crystal & theory & remark & result \\
\hline
SiI$_{3}$CH$_{3}$* → CH$_{3}$* + SiI$_{3}$* on Si-terminated tetragonal WSi$_{2}$(112) & rev-vdW-DF2 & this method missed its lab check; only an estimate, as no saddle converged & activation barrier from the adsorbed reactant 1.35 eV; energy of the transition state relative to the gas-phase reactant 0.57 eV \\
decomposition of surface-bound SiH$_{2}$N(CH$_{3}$)$_{2}$ to surface-bound N(CH$_{3}$)$_{2}$ and SiH$_{2}$ on silicon-terminated CoSi$_{2}$(111) & RPBE//rev-vdW-DF2 & - & activation barrier from the adsorbed reactant 0.76 eV \\
CHNH$_{2}$* → CHNH* + H* on Ru(0001) & rev-vdW-DF2 & this method missed its lab check & activation barrier from the adsorbed reactant 1.02 eV \\
the reaction COOH* → COH* + O* on Ir(211) & r²SCAN+rVV10//rev-vdW-DF2 & the same calculation in rev-vdW-DF2 missed its lab check & activation barrier from the adsorbed reactant 1.43 eV \\